With r2SCAN, we obtain for interstitial fluorine diffusion in WSi₂ in I4/mmm, tetragonal (highest-energy TS for 3D migration, F coordination: 2 Si + 2 W) a vibrational quantum of F for the lower of two modes orthogonal to the reaction coordinate (rigid host) of 56 meV and a ħω of F (stiffer of two modes perpendicular to the path, fixed host) of 64 meV.

With r2SCAN, we obtain for the V_Hf–F complex in HfC in Fm-3m, cubic (F surrounded by 5 Hf and 1 C, with matrix C pushed off the regular sites) a lowest of the three local vibrational mode energies of F (host atoms fixed) of 30 meV, a F vibrational energy ħω (middle of three modes, frozen host lattice) of 30 meV and a vibrational quantum hν of F in a rigid host (stiffest of three modes) of 37 meV.